Simulation summary

We ran r²SCAN+rVV10 on orthorhombic Li₂AuAlP₂ in Ibam and found that its net magnetic moment μ is 0.00 μB per atom.

We ran PBEsol on cubic ScRhSb in F4̄3m and found that its net magnetic moment μ is 0.00 μB per atom.

When rhombohedral IrF₃ (iridium(III) fluoride) in R3̄c is calculated with r²SCAN, the net magnetic moment μ is 0.00 μB per atom.

We ran r²SCAN+rVV10 on trigonal Li₂ThI₆ in P3̄1m and found that its net magnetic moment μ is 0.00 μB per atom.

We ran r²SCAN on cubic Th₄SbTe₃ in Im3̄m and found that its net magnetic moment μ is 0.00 μB per atom.

When tetragonal Ac₂PdSb₂Te₂ in P4mm is calculated with r²SCAN+rVV10, the net magnetic moment μ is 0.00 μB per atom.

When monoclinic NbOF₂ in C2 is calculated with r²SCAN, the net magnetic moment μ is 0.00 μB per atom.

We ran r²SCAN+rVV10 on orthorhombic CuTl₂AlP₂ in Ibam and found that its net magnetic moment μ is 0.00 μB per atom.